DFT results

[r2SCAN+rVV10] clean (110) facet of W, reaction MoO2(acac)2 → C10H13MoO6* + H* (by C-H scission; MoO2(acac)2 = bis(acetylacetonato)dioxomolybdenum) at a full inhibitor layer of acetylacetone (enol) (bound by Hacac → C5H7O2* + ½ H2; 2.7 per nm²), less one molecule per cell,, 1.48 nm² cell: Bader charge of the reacting W atom at the transition state = 0.24 e, Bader charge of the reacting C atom at the transition state = -0.15 e, Bader charge of the reacting H atom at the transition state = -0.17 e